First-principles data

| crystal | functional | γ_surf [J/m2] | clearing chemical potential [eV] | margin to a phase boundary [eV] |
|---|---|---|---|---|
| Bi-containing Si(001) at −2% strain in equilibrium with a reservoir of Sb at Δμ = −0.29 eV | r2SCAN | 0.638 | -1.02 | 0.73 |